Calculated properties

Hf0.5Zr0.5O2 with the antipolar Pbca structure, film constrained in plane to the (011) net of the polar phase, biaxially strained by +2%, own lowest-energy orientation, alloy modeled by one Hf16Zr16O64 SQS
functional: r²SCAN+rVV10
effective coordination number (ECN) of Hf: 6.8
mean interatomic distance from Hf to its bonded neighbors: 2.152 angstrom
effective coordination number (ECN) of Zr: 6.8
mean interatomic distance from Zr to its bonded neighbors: 2.164 angstrom
effective coordination number (ECN) of O: 3.4
mean interatomic distance from O to its bonded neighbors: 2.156 angstrom

HfO2 (Pbcn, SG 60), polar-phase (101) in-plane lattice, ε∥ = +3%, this phase in its lowest-energy epitaxial orientation
functional: r²SCAN+rVV10
effective coordination number (ECN) of Hf: 5.8
mean interatomic distance from Hf to its bonded neighbors: 2.077 angstrom
effective coordination number (ECN) of O: 2.9
mean interatomic distance from O to its bonded neighbors: 2.077 angstrom